[r2SCAN] ScMo₃ (Immm): elastic modulus c44 = 85.8 GPa, elastic modulus c55 = 85.5 GPa, elastic modulus c66 = 40.8 GPa
[r2SCAN] BaAu2Zn3 (C2/m): elastic modulus c11 = 89.0 GPa, elastic modulus c12 = 49.3 GPa, elastic modulus c13 = 56.6 GPa, elastic modulus c22 = 103 GPa, elastic modulus c23 = 35.9 GPa, elastic modulus c33 = 76.7 GPa
[r2SCAN] SrPt2Zn2 (I4/mmm): elastic modulus c11 = 144 GPa, elastic modulus c12 = 54.8 GPa, elastic modulus c13 = 81.3 GPa, elastic modulus c33 = 193 GPa, elastic modulus c44 = 36.2 GPa, elastic modulus c66 = 33.7 GPa
[r2SCAN] Ta2V3P2 (C2/m): elastic modulus c46 = 4.6 GPa